Computed values

DFT-PBEsol predicts that MgCdF4 in Cmmm, #65 (+3% biaxial strain parallel to (010), zero out-of-plane strain) has a strain energy of 15.97 meV per atom and a mean in-plane normal stress in the tension-positive convention of 6.562 GPa.